DFT results

1. polar orthorhombic (Pca21) Hf₀.₅Zr₀.₅O₂ with Sr on 3.12% of the cation sites and compensating vacancies on 1.56% of the O sites, epitaxially strained to the (001) plane of the polar phase at +1% biaxial strain, in its own lowest-energy orientation, single Zr₁₆Hf₁₅SrO₆₃ SQS: r²SCAN (remark: not checked against measurements) min(a_pc, b_pc, c_pc) 5.038 Å, intermediate pseudo-cubic cell parameter 5.108 Å, largest of the three pseudocubic cell lengths 5.331 Å
2. Sc/V co-doped orthorhombic Pbcn Hf₀.₅Zr₀.₅O₂ with 9.38% Sc and 9.38% V on the cation sites, zero stress, one Hf₁₃Zr₁₃Sc₃V₃O₆₄ special quasirandom structure (SQS): r²SCAN (remark: not checked against measurements) min(a_pc, b_pc, c_pc) 4.898 Å, intermediate pseudo-cubic cell parameter 5.180 Å, largest of the three pseudocubic cell lengths 5.706 Å
3. (Si, Ce):ZrO₂, antipolar orthorhombic Pbca, Si/(all cations) = 6.25%, Ce/(all cations) = 6.25%, zero stress, one Zr₂₈Si₂Ce₂O₆₄ special quasirandom structure (SQS): GGA-PBEsol (remark: not checked against measurements) min(a_pc, b_pc, c_pc) 5.040 Å, intermediate pseudo-cubic cell parameter 5.097 Å, largest of the three pseudocubic cell lengths 5.246 Å
4. Sr-doped antipolar orthorhombic Pbca HfO₂ with 6.25% Sr on the cation sites and 3.12% charge-compensating O vacancies on the O sites, epitaxially strained to the (001) plane of the polar phase at +2% biaxial strain, in its own lowest-energy orientation, single Hf₃₀Sr₂O₆₂ SQS: LDA (remark: not checked against measurements) min(a_pc, b_pc, c_pc) 4.918 Å, intermediate pseudo-cubic cell parameter 5.081 Å, largest of the three pseudocubic cell lengths 5.311 Å